DFT results

Compound; Symmetry; Theory; Result
BaCaAu10; Pmmm; r2SCAN meta-GGA; "unscreened Drude plasma frequency ħω_p 5.31 eV; minimum principal-axis bare plasma energy ħω_p,min 4.23 eV; plasmonic figure of merit −ε′/ε″ at 633 nm 0.39; solar absorptance at zero transmittance 34 %; luminous transmittance of a 10 nm thick film 42 %; hyperbolic bandwidth 0.00 eV"
yttrium scandium sulfide Y₅Sc₃S₈; #166; r2SCAN meta-GGA; "unscreened Drude plasma frequency ħω_p 6.05 eV; lowest volume plasmon energy Ep 2.97 eV; width Δ(ħω) of the transparency band above the plasmon 0.00 eV; plasmonic figure of merit −ε′/ε″ at 633 nm 3.5; solar absorptance at zero transmittance 23 %; luminous transmittance of a 10 nm thick film 78 %"
Au-Ag-Al compound Au₂AgAl; #139; r2SCAN meta-GGA; "unscreened Drude plasma frequency ħω_p 8.97 eV; plasmonic figure of merit −ε′/ε″ at 633 nm 1.0; solar absorptance at zero transmittance 21 %; luminous transmittance of a 10 nm thick film 32 %; hyperbolic bandwidth 0.00 eV; average interband dielectric loss factor ε″ over the 800–2500 nm band 10"
strontium nickel silicide SrNiSi; #198; r2SCAN meta-GGA; "unscreened Drude plasma frequency ħω_p 2.45 eV; lowest volume plasmon energy Ep 13.10 eV; solar absorptance at zero transmittance 46 %; luminous transmittance of a 10 nm thick film 24 %; average interband dielectric loss factor ε″ over the 800–2500 nm band 28"